α-cristobalite SiO₂(101) surface with 4.9 single silanol groups per nm², band of the O-H stretch of weakly hydrogen-bonded OH bonded to Si (one mode per cell) at the reacting site after the step O-HfCl3* + MeNH2 → O-HfCl2(NHMe)* + HCl (earlier: HfCl4 binds at O-H and loses Cl as HCl), 1.6 nm² cell by DFT-PBEsol (remark: not checked against measurements; another conformer than in r2SCAN+rVV10; the product may have lower forms) → integrated IR absorption intensity per cell, polarised along the surface normal 73 km/mol